Calculated properties

Q: What does PET-OMAD-S (machine-learned potential) give for rhombohedral Ga₅N₂As₂Sb [R3m, no. 160]?
A: The ΔE_f is -0.02 eV atom⁻¹.

Q: What does r²SCAN give for trigonal In₂GaN₂As [P3m1, no. 156] (shear strain of +1.5% between the [1-100] and [11-20] directions)?
A: The mean NN distance is 2.132 Å, the shortest In nearest-neighbour distance is 2.168 Å and the longest In–X distance (X = first-shell neighbor) is 2.230 Å.

Task: estimate the HSE03+SOC result for tetragonal NbRuNiAl [I-4m2, no. 119] (external pressure of 8 GPa).
Answer: computed bandgap energy 0.00 eV

Task: estimate the r²SCAN result for tetragonal In₅AlN₆ [P-4m2, no. 115].
Answer: lowest zone-centre optic mode frequency (negative when imaginary) 73.10 cm⁻¹, directionally averaged lattice thermal conductivity κ_L at room temperature 62.13 W/m-K, basal-plane (⊥ c) lattice thermal conductivity at room temperature 70.61 W/m-K and isotopically pure lattice thermal conductivity κ_pure at room temperature, averaged over x, y and z 62.60 W/m-K

Q: What does HISS give for Cd5MgS4Se2 [P-3m1]?
A: The computed min. direct gap is 1.454 eV.

Task: estimate the r²SCAN result for YTiHfIr2 [I-4m2] (on the lattice of YTiNbIr2).
Answer: average DOS within approximately ±0.2 eV of the Fermi level 0.784 states/eV per atom, unscreened plasma energy averaged over polarisation directions 3.197 eV, free-carrier plasma energy in the ab plane 3.058 eV, ω_p ∥ c 3.460 eV, orientation-averaged ρλ product 16.30 10⁻¹⁶ Ω m² and in-plane ρλ product 17.80 10⁻¹⁶ Ω m²

Q: What does r²SCAN give for trigonal ScAl₇N₈ [P3m1, no. 156]?
A: The density ρ is 3.302 g cm⁻³, the mean NN distance is 1.905 Å, the lattice constant a is 3.148 Å, the c is 20.26 Å and the ⟨d⟩ from the Sc site to its 4 NNs is 2.033 Å.

Q: What does SOGGA11 give for rhombohedral BaCu₃ [R-3m, no. 166]?
A: The atomic volume is 23.6 Å3/atom.

Task: estimate the PBEsol result for Cs2Ca2SbBi [P4mm].
Answer: computed min. direct gap 1.482 eV

Q: What does BEEF-vdW give for Ag2TiSeTe2 [Cmc21]?
A: The ΔE_f is -0.37 eV atom⁻¹.

Q: What does r²SCAN+rVV10 give for hexagonal ScCo₃B₂ [P6/mmm, no. 191]?
A: The average DOS within approximately ±0.4 eV of the Fermi level is 0.549 states/eV per atom.

Q: What does optB88-vdW give for Sr2Ir2GaGe [P4mm]?
A: The lowest zone-centre optic mode frequency (negative when imaginary) is 90.63 cm⁻¹.

Q: What does r²SCAN give for Pd2PtSn [P4/mmm] (-1.5% biaxial strain in the (001) plane)?
A: The lowest zone-centre optic mode frequency (negative when imaginary) is 90.13 cm⁻¹.

Q: What does PET-MAD-S 1.6 (machine-learned potential) give for tetragonal Nb₂WMo [P4mm, no. 99] (remark: without LO-TO splitting)?
A: The highest optical phonon frequency at Γ is 218 cm⁻¹.

Task: estimate the PBEsol result for orthorhombic LaAuS₂ [Pmma, no. 51].
Answer: shear modulus (VRH average) 24.39 GPa, VRH Young's modulus 63.53 GPa, isotropic Poisson ratio (VRH) 0.302, longitudinal wave speed c_L in a polycrystal 3.546 km s⁻¹, transverse wave speed c_T in a polycrystalline solid 1.888 km s⁻¹ and Debye temperature derived from elastic moduli 216.9 K

Q: What does r²SCAN+D3(BJ) give for triclinic Zn₄SeS₃F₄ [P1, no. 1] (remark: doubtful)?
A: The orientationally averaged effective hole mass (harmonic average) is 4.788 m_0.

Task: estimate the r²SCAN+rVV10 result for ZnB2O4 [C2/c].
Answer: computed bandgap energy 5.26 eV

Q: What does HSE06 give for tetragonal ZrTiCo₂Cu₂In₂ [P-4m2, no. 115] (-0.8% biaxial strain parallel to (110))?
A: The average DOS within approximately ±0.2 eV of the Fermi level is 0.704 states/eV per atom, the ΔE vs. the undeformed cell is 0.719 meV atom⁻¹ and the ⟨σ_∥⟩ (tension positive) is -0.956 GPa.

Task: estimate the HSE06 result for trigonal BaSn₂ [P-3m1, no. 164] (remark: without LO-TO splitting).
Answer: highest optical phonon frequency at Γ 160 cm⁻¹

Q: What does r²SCAN+D3(BJ) give for trigonal InGa₃Te₂S₂ [P3m1, no. 156]?
A: The ΔE_f is -0.51 eV atom⁻¹.

Task: estimate the PBEsol result for tetragonal ZrAlGa₂ [P4/mmm, no. 123] (lattice fixed to that of ZrZnGa₂).
Answer: lowest zone-centre optic mode frequency (negative when imaginary) 128.1 cm⁻¹

Q: What does PET-OMAD-S (machine-learned potential) give for cubic V₃Te [Pm-3n, no. 223]?
A: The longitudinal wave speed c_L in a polycrystal is 6.359 km s⁻¹, the transverse wave speed c_T in a polycrystalline solid is 3.660 km s⁻¹ and the Debye temperature derived from elastic moduli is 498.0 K.

Task: estimate the MACE-MPA-0 (machine-learned potential) result for trigonal K₃Nb₂BiO₉ [P-3m1, no. 164].
Answer: B_0 132 GPa

Q: What does HSE06@PBE give for GaAl3Sb4 [P-4m2]?
A: The computed min. direct gap is 1.494 eV.